Task: estimate the B2GP-PLYP-D3(BJ)//ωB97X-D3(BJ) result for gaseous Mn(MeCp)(CO)2 (name: dicarbonyl(methylcyclopentadienyl)manganese) (remark: not checked against measurements; spin-contaminated; an electronic state is unsure).
Answer: negative-ion vertical detachment energy 1.59 eV

Task: estimate the r2SCAN-D4//ωB97X-D3(BJ) result for gaseous pyrazine (remark: not checked against measurements; more diffuse functions might bind the anion more; the ion is at best metastable).
Answer: negative-ion vertical detachment energy 0.17 eV

Task: estimate the PBE0-D3(BJ)//ωB97X-D3(BJ) result for gaseous 2-C5F8 (name: octafluoro-2-pentyne) (remark: not checked against measurements).
Answer: negative-ion vertical detachment energy 2.65 eV

Task: estimate the PBE0-D3(BJ)//ωB97X-D3(BJ) result for gaseous AlH(AsH3) (name: (arsine)hydridoaluminium) (remark: not checked against measurements).
Answer: anion VDE (rearranged anion structure) 1.50 eV